Computed values

ωB97X-D3(BJ) predicts that the product complex of the gas-phase abstraction TiF4 + SiCl3 → TiF3 + SiCl3F (doublet) has an entropy at 298 K and 1 bar relative to the separated reactants of -133.5 J/(mol K), a total Hirshfeld charge on the first reactant's atoms of -0.30 e and a net spin population on the first reactant's atoms of 0.99.
ωB97X-D3(BJ) gives the Ga(C$_2$H$_5$)F$_2$···Zn(C$_2$H$_5$)F product complex formed by gas-phase ligand exchange between GaF$_3$ and Zn(C$_2$H$_5$)$_2$ (spin multiplicity 1) an entropy at 298 K and 1 bar relative to the separated reactants of -157.7 J/(mol K), a F-Zn distance (additional bond between the two reactants) of 1.99 Å, a F-Zn Mayer bond order (additional bond between the two reactants) of 0.37 and a total Hirshfeld charge on the first reactant's atoms of -0.31 e.
ωB97X-D3(BJ) predicts that a ligand-exchange intermediate for ScCl$_3$(g) + AlH$_3$(g) → ScHCl$_2$(g) + AlH$_2$Cl(g) (singlet state, old and new bonds both present) has an entropy at 298 K and 1 bar relative to the separated reactants of -138.2 J/(mol K), a Sc-Al distance (additional bond between the two reactants) of 3.02 Å, a Sc-Al Mayer bond order (additional bond between the two reactants) of 0.21 and a total Hirshfeld charge on the first reactant's atoms of 0.03 e.
ωB97X-D3(BJ) predicts that the reactant complex of the gas-phase ligand exchange MoO2Br2 + SiH3N(CH3)2 → MoO2(N(CH3)2)Br + SiH3Br (spin multiplicity 1) has an entropy at 298 K and 1 bar relative to the separated reactants of -198.9 J/(mol K) and a total Hirshfeld charge on the first reactant's atoms of -0.19 e.